We ran r2SCAN on Sb2O5 [P21/c] and found that its theoretical lowest direct band-gap energy E_dir is 1.045 eV.
We ran PET-OMat-S (machine-learned potential) on IrCuAl2 [No. 99] and found that its single-crystal elastic constant C11 is 102.2 GPa, its single-crystal elastic constant C12 is 187.7 GPa, its single-crystal elastic constant C13 is 119.0 GPa, its single-crystal elastic constant C33 is 289.6 GPa and its single-crystal elastic constant C44 is 97.57 GPa.